Computed values

PdCu$_2$Zn$_4$ [#139]; r2SCAN meta-GGA; magnitude of the Cu quadrupole coupling constant 10.1 MHz; highest ν$_{NQR}$(Cu) 5.06 MHz; principal EFG component V$_{zz}$ at the Zn site 5.92 ×10²¹ V/m²; quadrupole asymmetry parameter for zinc 0.45; magnitude of the Zn quadrupole coupling constant 17.5 MHz; highest ν$_{NQR}$(Zn) 5.05 MHz